Simulation summary

We ran rev-vdW-DF2 on AuAlS2 (Ibam, #72) (remark: without LO-TO splitting) and found that its top optical phonon is 487 cm-1.